Simulation summary

HSE06 predicts that zinc-blende GaP [F-43m] has a distance from P to Ga (the 4 nearest Ga) of 2.37 Å and a stretching force constant between P and Ga (the 4 nearest Ga) of 6.7 eV/Å².